First-principles data

tetragonal IrKB [P4/nmm], wavelength: 633, thickness: 10 by DFT-PBEsol => lowest principal plasma energy 1.24 eV, intermediate-to-maximum principal plasma frequency ratio 1, reflectivity at 633 nm 20 %, plasmonic figure of merit −ε′/ε″ at 633 nm 0.00, lightness in CIE L*a*b* colour space 52, a* (redness/greenness) -5
cubic Tc3UC [Pm-3m], wavelength: 633, thickness: 10 by DFT-PBEsol => lowest principal plasma energy 4.20 eV, intermediate-to-maximum principal plasma frequency ratio 1, reflectivity at 633 nm 67 %, plasmonic figure of merit −ε′/ε″ at 633 nm 0.09, lightness in CIE L*a*b* colour space 83, a* (redness/greenness) 2
hexagonal AlCaGe [P-6m2] by DFT-r2SCAN => lowest principal plasma energy 3.70 eV, planar-surface αs 55 %, plasmonic figure of merit −ε′/ε″ at 633 nm 0.00, reflectivity at 633 nm 32 %, light transmittance τv of a layer of thickness 10 nm under daylight illumination 42 %, 633 nm reflectivity contrast between light polarizations 12 points
rhombohedral ordered InTe0.5Se0.5 [R-3m] by DFT-r2SCAN => lowest principal plasma energy 6.20 eV, planar-surface αs 40 %, plasmonic figure of merit −ε′/ε″ at 633 nm 0.00, reflectivity at 633 nm 22 %
hexagonal Pt3BaK2P3 [P-6m2] by DFT-r2SCAN => lowest principal plasma energy 0.12 eV, planar-surface αs 46 %, plasmonic figure of merit −ε′/ε″ at 532 nm 1.20, reflectivity at 532 nm 60 %, light transmittance τv of a layer of thickness 10 nm under daylight illumination 62 %, 532 nm reflectivity contrast between light polarizations 59 points
orthorhombic ZnPt2Li2Ge2 [Pmm2], wavelength: 633, thickness: 10 by DFT-PBEsol => lowest principal plasma energy 6.20 eV, intermediate-to-maximum principal plasma frequency ratio 0.98, reflectivity at 633 nm 79 %, plasmonic figure of merit −ε′/ε″ at 633 nm 2.04, lightness in CIE L*a*b* colour space 83, a* (redness/greenness) 6
Li2BaBi2 [P4/nmm] by r²SCAN+rVV10 => lowest principal plasma energy 0.87 eV, planar-surface αs 49 %
LiSc4Se5 [I4/m] by r²SCAN+rVV10 => lowest principal plasma energy 3.42 eV, planar-surface αs 53 %, plasmonic figure of merit −ε′/ε″ at 633 nm 0.00, reflectivity at 633 nm 17 %, light transmittance τv of a layer of thickness 200 nm under daylight illumination 16 %, 633 nm reflectivity contrast between light polarizations 4 points